Calculated properties

compound; space group; case; method; remark; largest shift of a host atom [Å]
WSi2; Immm; neutral C interstitial, under -0.5% of biaxial strain in the (100) plane, 27-atom cell; PBEsol; -; 0.234
simple cubic Ge; Pm-3m; neutral N interstitial, 32-atom cell; PBE; -; 0.086
KCuH3; I4/mcm; neutral C interstitial, 30-atom cell; r2SCAN; -; 1.548
SnO2; I4/m, no. 87; neutral point defect Li_i, 36 atoms/cell; PBEsol; -; 0.120
W3MoO12; Pmm2, no. 25; neutral point defect H_i, 32 atoms/cell; PBE; doubtful: the cells may differ in a second way, such as a distortion that only some of them made, so their differences needn't come from the stated change; 0.130
Ge5Si3; R3m, no. 160; neutral point defect Si_i, 32 atoms/cell; r2SCAN; -; 0.085
SnSi2; P3m1, no. 156; neutral point defect Si_i, 24 atoms/cell; PBEsol; -; 1.967
Ga2Al2N3P; P3m1, no. 156; neutral point defect Ga_Al (next to 1 N), 32 atoms/cell; PBEsol; -; 0.034
AlInGa2O6; R3, no. 146; neutral point defect O_i, 40 atoms/cell; r2SCAN; -; 0.673
Mg2AsI; P3m1, no. 156; neutral point defect V_Mg (4-fold site), -0.75% biaxial strain in the (0001) plane of the ordered structure, 36-atom supercell; PBEsol; -; 0.229
InGaZnO4; R3m, no. 160; neutral point defect V_O (next to 1 Ga), +0.8% biaxial strain in the (0001) plane of the ordered structure, 28-atom supercell; PBE; -; 0.136
CdZn3O4; P3m1, no. 156; neutral point defect Li_i, 32 atoms/cell; PBEsol; -; 0.143
In2PAs; R3m, no. 160; neutral point defect In_i, 32 atoms/cell; PBEsol; -; 0.309
LaTaO4; Cmc21; neutral La interstitial, 24-atom cell; LDA; -; 0.595
ScNbO4; P21, no. 4; neutral point defect O_i, 24 atoms/cell; PBE; -; 0.393
Cd3S2Se; P3m1, no. 156; neutral point defect Ne_i, 54 atoms/cell; r2SCAN; -; 0.096
TiVC2; R-3m, no. 166; neutral point defect C_i, 28 atoms/cell; r2SCAN; -; 0.484
face-centered cubic Pd; -; neutral point defect Pd_i, 27 atoms/cell; PBEsol; -; 0.369
SiC; C2/m, no. 12; neutral point defect V_Si (4-fold site), 48 atoms/cell; r2SCAN; -; 0.457
InGaMgO4; R3m; neutral Ga interstitial, 28-atom cell; LDA; -; 1.150
BaCuP; P63/mmc, no. 194; neutral point defect H_i, 24 atoms/cell; LDA; -; 0.131
chalcopyrite AgGaS2; I-42d, no. 122; neutral point defect Ag_i, 32 atoms/cell; PBE; -; 1.757
Ga8Te2Se5S; Pm, no. 6; neutral point defect S_i, 32 atoms/cell; PBE+D3(BJ); -; 1.238
BaSrMgTeO6; F-43m; neutral Mg interstitial, 40-atom cell; PBEsol; -; 0.959
GeSi3O8; Cmmm, no. 65; neutral point defect He_i, 24 atoms/cell; r2SCAN; -; 0.254
Ga3AlN4; P3m1, no. 156; neutral point defect Al_i, 32 atoms/cell; PBEsol; -; 1.471
VMoN2; P-6m2, no. 187; neutral point defect N_i, 32 atoms/cell; PBEsol; -; 0.605
Hf4ZrTi3S16; P-3m1, no. 164; neutral point defect Li_i, 24 atoms/cell; PBE+D3(BJ); -; 0.176
wurtzite InN; -; neutral point defect Cu_i, 36-atom supercell at -1.5% (0001) epitaxial strain; PBEsol; -; 0.175
zinc-blende BP; F-43m; neutral Li interstitial, 54-atom cell; PBEsol; -; 0.054
Ba2PbTiO6; Cm; neutral O interstitial, 30-atom cell; PBE; -; 0.835
HfGeSi4N8; Pm; neutral N vacancy (site 8 of 8), 42-atom cell; PBEsol; -; 0.181